First-principles data

Within B3LYP, copper tantalum selenide (space group P-43m) is found to have a ΔH<sub>f</sub> of -0.71 eV per atom.
Within r2SCAN meta-GGA, HfAl<sub>2</sub>Ge (space group I4/mmm) is found to have a ΔH<sub>f</sub> of -0.38 eV per atom.
Within r2SCAN meta-GGA, HfSe (space group P-6m2) is found to have a ΔH<sub>f</sub> of -1.35 eV per atom.
Within r2SCAN meta-GGA, Sr<sub>4</sub>GeSiB<sub>4</sub>O<sub>14</sub> (space group P1) is found to have a ΔH<sub>f</sub> of -2.89 eV per atom.
TcMn<sub>3</sub>B<sub>4</sub> (space group Cmc2<sub>1</sub>) was studied in r2SCAN meta-GGA, where its ΔH<sub>f</sub> equals -0.46 eV per atom.
Within HSE06 hybrid DFT, 3C-germanium carbide is found to have a ΔH<sub>f</sub> of 0.39 eV per atom.
CuTcO<sub>4</sub> (space group P3<sub>1</sub>21) was studied in r2SCAN+U, where its ΔH<sub>f</sub> equals -1.35 eV per atom.
Within r2SCAN meta-GGA, BO (space group Pnnm) is found to have a ΔH<sub>f</sub> of -1.94 eV per atom.
molybdenum oxide trifluoride (space group Imm2) was studied in r2SCAN+U+rVV10, where its ΔH<sub>f</sub> equals -2.45 eV per atom.
CaRh2As2 (space group I4/mmm) was studied in revTPSS, where its ΔH<sub>f</sub> equals -0.75 eV per atom.
Within r2SCAN+D4, CuGaAlF<sub>7</sub> (space group Cc) is found to have a ΔH<sub>f</sub> of -2.92 eV per atom.
Sr<sub>2</sub>AuO<sub>3</sub> (space group Cmcm) was studied in r2SCAN+rVV10, where its ΔH<sub>f</sub> equals -2.19 eV per atom.